DFT results

| Compound | Space group | Case | Theory | Result |
|---|---|---|---|---|
| beta-moly disilicide | P6$_2$22, no. 180 | (0001) face, 6.6 Å film | PBE | E$_{surf}$ 2.04 J/m² |
| NaLiC2 | C2 | neutral H interstitial, 24-atom cell | rev-vdW-DF2 | net magnetic moment of the simulation cell (spin only) 1 Bohr magnetons; maximum spin magnetic moment on a single atom 0.298 Bohr magnetons |
| CoCu intermetallic | R$\bar{3}$m, no. 166 | neutral vacant Co site, 32-atom cell | PBEsol | DOS near E$_F$ (about ±0.4 eV) 0.964 states/eV per atom; DOS spin polarization near E$_F$ -64.61 %; net magnetic moment of the simulation cell (spin only) 23.89 Bohr magnetons; maximum spin magnetic moment on a single atom 1.620 Bohr magnetons |
| SiGe7 | P-42m | neutral Si vacancy, under -1.5% of biaxial strain in the (001) plane, 32-atom cell | PBE | calculated energy gap between occupied and unoccupied states 0.000 eV |
| tetragonal barium titanium oxide | P4mm, no. 99 | neutral vacant Ba site, 30-atom cell, from the pure elements | SevenNet-0 (machine-learned potential) | E$_f$ 8.14 eV |
| Li2CuS2 | P-4m2 | under -1.5% of biaxial strain in the (001) plane (on the ordered crystal's own axes) | PBE | DOS near E$_F$ (about ±0.4 eV) 0.496 states/eV per atom |
| ordered Hf$_{0.25}$Ti$_{0.75}$Si | Pm, no. 6 | - | rev-vdW-DF2 | DOS near E$_F$ (about ±0.4 eV) 0.397 states/eV per atom |
| L10 PdPt | P4/mmm, no. 123 | (101) face, 13.5 Å film | PBE | work function φ 5.47 eV |
| sodium potassium niobate | R3, no. 146 | - | PBE | formation enthalpy -2.51 eV atom⁻¹ |
| Bi$_2$InSb$_3$Te$_9$ | Cm, no. 8 | - | PBE+D3(BJ) | a-axis length 20.09 Å; b lattice parameter 4.314 Å; unit cell dimension c 13.99 Å; theoretical density 7.087 g/cm³; mean NN distance 3.017 Å; lattice angle β of the conventional cell 127.7 ° |
| ordered GaAs$_{0.5}$Sb$_{0.5}$ | P3m1, no. 156 | (11$\bar{2}$0) face, 4.2 Å film | PBE | mean NN distance 2.483 Å; film thickness t from the outermost nuclear positions 2.904 Å; shortest interatomic contact 2.431 Å |
| Hg5S4Te | I-4m2 | - | LAK | calculated energy gap between occupied and unoccupied states 0.000 eV |